Computed values

orthorhombic AcAs₄KRh₄ (Cmmm, #65) by r2SCAN+rVV10 => mass density 8.07 g/cc, decomposition energy ΔE_d (compound minus competing phases) 52 meV atom⁻¹, cohesive energy 4.84 eV per atom, total density of states (TDOS) at E_F 0.57 per eV per atom
alpha-Bi₂Mg₃ (P-3m1, #164), face: (0 0 1) by a learned potential, on slabs that it relaxed and DFT didn't => area-weighted surface energy of the Wulff shape (MLIP-relaxed slabs, no DFT relaxation) 0.50 J m-2, relative area of the predominant {hkl} family on the equilibrium crystal shape (ECS), from MLIP-optimized slabs without DFT reoptimization 69 %, flatness of the equilibrium crystal shape from slabs relaxed with a machine-learning potential rather than DFT 1, elongation of the equilibrium crystal shape from slabs relaxed with a machine-learned potential rather than DFT 1.17, sphericity Ψ of the Wulff construction from slabs optimized with a machine-learned interatomic potential and not with DFT 0.90, Wulff area fraction of {001} from slabs relaxed with a machine-learned potential and not with DFT 6 %
orthorhombic MgO₃Po (Pnma, #62) by G0W0 with spin-orbit coupling => calculated bandgap energy 3.93 eV
B2 CuY(211) surface by GGA-PBE => WF 3.12 eV
trigonal HgS₆TiZr₂ (P-3m1, #164) by r²SCAN => ΔH_f -1.49 eV per atom
Ir/Rh/Au(111) under +2% strain at 400 °C and 100 Pa by our DFT code (PBE) => energy barrier for O + H 1.62 eV, barrier height for OH + H 0.91 eV
NaC3 (P63/mmc), (0001) surface by r2SCAN+rVV10 => E_surf 0.36 J m-2
rhombohedral CLuNSi (R-3m, #166) by r²SCAN => mean atomic volume 12.2 Å3/atom
cubic Cs₂F₆Pt (Fm-3m, #225) by PBE0 => calculated minimum direct band gap 5.95 eV, mass density 4.90 g/cc
orthorhombic BiCl₃ (Pnma, #62) by r2SCAN+rVV10 => mass density 5.04 g/cc, cohesive energy 2.84 eV per atom; vs experiment: BiCl3 (Pna21): density = 4.75 g/cm³ (given as specific gravity); BiCl3 (phase not stated): cohesive energy = 2.47 eV per atom (heats of formation)
rhombohedral Ag₃Bi₅Br₁₂ (R3, #146) by r²SCAN => ΔH_f -0.61 eV per atom
BAs, doped with 10^19.62 cm⁻³ Be, grown at 900 °C with anion share 0.6 by VASP (PBEsol with hybrid band edges) => decimal logarithm of the hole number density per cubic centimetre 19.62, acceptor level E_A 0.0474 eV, log10 of the solubility limit in cm⁻³ 19.22, supersaturation expressed as a chemical potential difference 0.192 eV
orthorhombic AuBa₂Ge (Pmma, #51) by GGA-PBE => net magnetic moment μ 0.00 Bohr magnetons per atom
monoclinic As₂CdF₁₃H (P2₁/c, #14) by PBE0 => calculated minimum direct band gap 7.66 eV, mass density 3.53 g/cc
layered alpha-AlLiO₂ by the Wannier-Mott model (on r2SCAN's masses and permittivity) => Wannier-Mott exciton binding energy 0.655 eV, Wannier exciton Bohr radius a_X 3.8 angstrom
face-centered cubic Pb(111) surface by GGA-PBE => WF 3.57 eV; vs experiment: work function = 4.05 eV (single crystal, (111) face, angle-resolved photoemission)